Calculated properties

formula & space group & method & remark & energy of mixing from BeZnS2 and BeHgS2 in the Pmn21 structure [meV/atom] \\
\hline
Be$_{2}$ZnHgS$_{4}$ & No. 6 & DFT-HSE06 & doubtful: it includes the strain energy of another functional's geometry & 7.160 \\